Simulation summary

crystal, symmetry, case, functional, remark, magnetization M [μB per atom]
trigonal LiCrSe2, P-3m1, "(10-10) facet, film thickness 9.5 Å", MS0, -, 0.75
monoclinic VPtS2Se2, C2/m, "freestanding sheet, number of layers: 2", r²SCAN+D3(BJ), -, 0.19
tetragonal Co4Pt5Ni, P4/mmm, -, GAM, -, 1.11
tetragonal americium(III) oxychloride, P4/nmm, "(101) facet, film thickness 10.2 Å", HSE06, -, 2.00
monoclinic BaAgVTe3, P21/m, "(100) facet, film thickness 7.8 Å", HISS, -, 0.33
monoclinic Ca2Cr3O8, C2/m, "(110) facet, film thickness 15.3 Å", BEEF-vdW, -, 0.46
monoclinic TiMnO4, P2/c, "(001) facet, film thickness 7.3 Å", PBEsol+U, not the ground state, 0.50
tetragonal FeCo4Ga5, P4/mmm, -, PBEsol, -, 0.02
orthorhombic NiTi2O5, Cmcm, "(001) facet, film thickness 9.8 Å", r²SCAN+rVV10, -, 0.25
orthorhombic Cr3Fe2Al6, Immm, -, r2SCAN, -, 1.04
GdFeO3-type YVO3, -, "(001) facet, film thickness 7.8 Å", r2SCAN, -, 0.40
tetragonal CoPdNi2, I-4m2, -, r2SCAN, -, 0.92
monoclinic HfVO4, P21/c, -, r2SCAN, -, 0.17
MgNd2Ni2, P4/mbm, -, PBEsol+SOC, -, 1.37
tetragonal gadolinium copper oxide, I4/mmm, "(100) facet, film thickness 5.8 Å", r2SCAN, -, 2.00
monoclinic Cs4CrSe3S, Cm, -, PBEsol, -, 0.22